Simulation summary

monoclinic ZrO2 (space group P21/c), Ga on Zr's site by r²SCAN => d_min(Ga–O), q = +1 1.89 angstrom, off-center displacement of Ga (charge state +1) 0.44 angstrom
cubic scandium oxide (space group Ia-3), Ga_{Sc} center, Wyckoff 8a site, 6-fold coordinated by O, mean neighbour distance 2.12 Å by r²SCAN (remark: this charge state isn't settled) => d_min(Ga–O), q = +1 1.98 angstrom, off-center displacement of Ga (charge state +1) 0.08 angstrom
ferroelectric LiNbO3 (space group R3c), Ga on Li's site by HSE06 => d_min(Ga–O), q = +2 1.95 angstrom, off-center displacement of Ga (charge state +2) 0.10 angstrom, d_min(Ga–O), q = +1 1.95 angstrom, off-center displacement of Ga (charge state +1) 0.11 angstrom
anatase titanium dioxide, Ga_{Ti} center by DD-RSH-CAM (remark: this charge state isn't settled) => d_min(Ga–O), q = +3 1.83 angstrom, off-center displacement of Ga (charge state +3) 0.30 angstrom, d_min(Ga–O), q = +2 1.80 angstrom, off-center displacement of Ga (charge state +2) 0.56 angstrom, d_min(Ga–O), q = -1 1.97 angstrom, off-center displacement of Ga (charge state -1) 0.00 angstrom
monoclinic tungsten trioxide (space group P21/c), Ga_{W} center by DD-RSH-CAM (remark: this charge state isn't settled) => d_min(Ga–O), q = +2 1.77 angstrom, off-center displacement of Ga (charge state +2) 0.79 angstrom, d_min(Ga–O), q = +1 1.80 angstrom, off-center displacement of Ga (charge state +1) 0.65 angstrom, d_min(Ga–O), q = 0 1.80 angstrom, off-center displacement of Ga (charge state 0) 0.56 angstrom
fluorite ceria, Ga_{Ce} center by DD-RSH-CAM => d_min(Ga–O), q = -1 1.94 angstrom, off-center displacement of Ga (charge state -1) 0.00 angstrom
bixbyite In2O3 (space group Ia-3), Ga on In's site, on the 8a site with 6 O neighbours at a mean 2.18 Å by r²SCAN (remark: this charge state isn't settled) => d_min(Ga–O), q = +2 1.90 angstrom, off-center displacement of Ga (charge state +2) 0.28 angstrom, d_min(Ga–O), q = +1 2.00 angstrom, off-center displacement of Ga (charge state +1) 0.09 angstrom
orthorhombic disilicon dinitride oxide (space group Cmc21), Ga_{Si} center by DD-RSH-CAM => d_min(Ga–O), q = +1 1.74 angstrom, off-center displacement of Ga (charge state +1) 0.17 angstrom, d_min(Ga–O), q = 0 1.76 angstrom, off-center displacement of Ga (charge state 0) 0.18 angstrom, d_min(Ga–O), q = -1 1.79 angstrom, off-center displacement of Ga (charge state -1) 0.06 angstrom
ordered inverse spinel zinc orthostannate (space group P4122), Ga_{Zn} center, Wyckoff 4a site, 6-fold coordinated by O, mean neighbour distance 2.13 Å by r²SCAN => d_min(Ga–O), q = +1 1.96 angstrom, off-center displacement of Ga (charge state +1) 0.05 angstrom
tausonite (strontium titanate), Ga_{Ti} center by r²SCAN => d_min(Ga–O), q = +1 1.85 angstrom, off-center displacement of Ga (charge state +1) 0.23 angstrom, d_min(Ga–O), q = -1 1.97 angstrom, off-center displacement of Ga (charge state -1) 0.00 angstrom
ferroelectric lithium tantalate, Ga_{Ta} center by DD-RSH-CAM => d_min(Ga–O), q = +4 1.78 angstrom, off-center displacement of Ga (charge state +4) 1.61 angstrom, d_min(Ga–O), q = +3 1.79 angstrom, off-center displacement of Ga (charge state +3) 1.52 angstrom, d_min(Ga–O), q = +1 1.82 angstrom, off-center displacement of Ga (charge state +1) 0.56 angstrom
HfZrO4 (space group Cmmm), Ga on Hf's site by HSE06 (remark: this charge state isn't settled) => d_min(Ga–O), q = +2 1.83 angstrom, off-center displacement of Ga (charge state +2) 0.49 angstrom, d_min(Ga–O), q = +1 1.87 angstrom, off-center displacement of Ga (charge state +1) 0.34 angstrom, d_min(Ga–O), q = -1 2.04 angstrom, off-center displacement of Ga (charge state -1) 0.01 angstrom
rutile SnO2 (space group P42/mnm), Ga on Sn's site by DD-RSH-CAM => d_min(Ga–O), q = +1 1.86 angstrom, off-center displacement of Ga (charge state +1) 0.34 angstrom, d_min(Ga–O), q = 0 1.91 angstrom, off-center displacement of Ga (charge state 0) 0.20 angstrom, d_min(Ga–O), q = -1 2.02 angstrom, off-center displacement of Ga (charge state -1) 0.00 angstrom
magnesium aluminate spinel (space group Fd-3m), Ga_{Al} center by DD-RSH-CAM (remark: this charge state isn't settled) => d_min(Ga–O), q = -2 2.17 angstrom, off-center displacement of Ga (charge state -2) 0.28 angstrom